{"formula": "CdSn2GeO4", "sg": "Cm", "case": "at p = 4.5 GPa", "xc": "rev-vdW-DF2", "theoretical E_gap [eV]": 0.7}
{"formula": "CaY", "sg": "Pm-3m", "case": "ε_[110] = -2%, uniaxial", "xc": "DFT (PBEsol)", "theoretical E_gap [eV]": 0.0}
{"formula": "InScO2", "sg": "P6_3/mmc", "xc": "DFT (PBEsol)", "heat of formation [eV/atom]": -2.5}
{"formula": "HfWTiO6", "sg": "Imm2", "xc": "DFT (PBE)", "density [g/cm3]": 9.123, "⟨dNN⟩ [angstrom]": 2.120, "unit-cell parameter a [angstrom]": 3.516, "b [angstrom]": 4.965, "unit cell dimension c [angstrom]": 10.56, "average of the 8 shortest interatomic distances from the W site [angstrom]": 2.128}